## a-Ga-Zn-O (Ga:Zn = 1:5) containing an O_i defect, charge -2, as an oxide ion, with O bonded to Zn at 1.92 Å, Ga at 1.94 Å, Zn at 2.02 Å, Zn at 2.05 Å
r²SCAN results
remark: a learned potential made the glass
highest harmonic vibrational frequency of the defect atoms (host fixed): 528 cm^-1
net charge on that O (Bader partitioning): -1.29 e

## amorphous InGaZnO$_{4}$ with a low mass density of 5.53 g cm⁻³, Zn atom (bonded to 3 O; to 4 O without the defect; 3.23 Å from the defect) at an O vacancy holding one H (charge -1; as H on metal; the missing O was bonded to 2 In and 1 Ga; nearest metals In at 1.4 Å, In at 2.1 Å, Ga at 2.7 Å, Ga at 3.2 Å and Zn at 3.2 Å)
r²SCAN results
remark: such values missed their lab check; a learned potential made the glass; it may ionize in a larger cell; metals trap two of the electrons, and in HSE06 such forms are almost never as stable as charge +1
⁶⁷Zn quadrupolar coupling constant C_Q: 50.3 MHz
EFG asymmetry parameter η: 0.79

## β-Si3N4 in P63/m, interstitial Al, in the lowest form on its migration path
PBEsol results
remark: not checked against measurements
lowest principal value of the force dipole tensor at defect charge q = +3, Fermi level at the top of the valence band (positive when it dilates the crystal): 0.9 eV
P$_{2}$ (principal elastic dipole components ordered P$_{1}$ ≤ P$_{2}$ ≤ P$_{3}$, positive = expansive), q = +3, E$_{F}$ = E$_{VBM}$: 0.9 eV
highest principal component of the elastic dipole tensor, P$_{max}$ (charge state +3, Fermi level at the valence band maximum, positive for expansion of the host): 3.2 eV

## aminated monoclinic HfO2(001), with 3.8 bridging NH2 and 3.8 bridging OH per nm², reaction aniline → NHPh* + H* (by N-H scission), 1.06 nm² cell, gas at 10 Pa
transition-state theory on optB88-vdW//r2SCAN+rVV10 results
remark: r2SCAN+rVV10 missed its lab check on sticking probabilities; the slab has a lower form; with estimated vibrations
log10 of the first-order rate constant for reaction of the adsorbed species, in s⁻¹, at 250 °C: 6.1

## amorphous Ta2O5 with 4.7 OH per nm², Cl atom (in Cl2HHfO; bonded to Hf; accepting an H bond from O; one of 2 alike) of the adsorbed product of the step O-HfCl3* + H2O → O-HfCl2(OH)* + HCl (earlier: HfCl4 binds at O-H and loses Cl as HCl), coverage 0.79 per nm²
HSE06 ΔSCF on r2SCAN+rVV10 geometries results
remark: not checked against measurements; one small patch, and a learned potential made the glass; the surface is metastable, as it has a lower form; the product may have lower forms
chemical shift ΔE$_{b}$ of the chlorine 2p3/2 binding energy relative to chlorine bonded to hafnium in HfCl$_{4}$ vapour: -3.06 eV

## Ge(100)(2×1) with 0.5 ML OH and 0.5 ML H paired on each dimer, with OH confined to one side of the row, Cl atom (in BCl2; bonded to B; one of 2 alike) of the adsorbed product of the step O-H* + BCl3 → O-BCl2* + HCl, surface coverage 0.78 nm⁻²
HSE06 ΔSCF on r2SCAN+rVV10 geometries results
remark: its lab check passed, but had no case like this; the product may have lower forms
Cl 2p3/2 XPS binding energy referred to the vacuum level of the surface before adsorption and calibrated to a single measured peak: 204.77 eV

## an O vacancy with added NH near the interface of amorphous HfO2 on amorphous InGa3Zn2O8, 0.7 Å into the amorphous InGa3Zn2O8 from interface 1
HISS results
remark: one site in one model; a nearby site is lower; a lower state of another sort isn't counted; a lower structure may be missing; the passivant doesn't stay bonded at the defect; includes a wider rearrangement of the stack; not checked against measurements
binding energy relative to an isolated NH radical (positive if bound) with the Fermi level at the valence band maximum of amorphous InGa$_{3}$Zn$_{2}$O$_{8}$: 7.51 eV
E$_{b}$(NH) (free-radical reference, E$_{F}$ at mid-gap of a-InGa$_{3}$Zn$_{2}$O$_{8}$, positive if bound): 3.70 eV

## interstitial H in amorphous In-Ga-Zn oxide (In:Ga:Zn = 1:3:2), charge -1, with H bonded to Zn at 1.56 Å, Ga at 1.92 Å, and 2.34 Å from the nearest O
r²SCAN results
remark: a learned potential made the glass; this method's wavenumbers just missed their lab check
highest harmonic vibrational frequency of H: 1777 cm^-1
QTAIM charge of H: -0.42 e